At the HSE03 level, BaPbHfNbO6 (F-43m) (remark: doubtful: it includes the strain energy of another functional's geometry) shows an alloy formation enthalpy from the Fm3̄m parent compounds Ba₂HfNbO₆ and Pb₂HfNbO₆ of 1.201 meV per atom.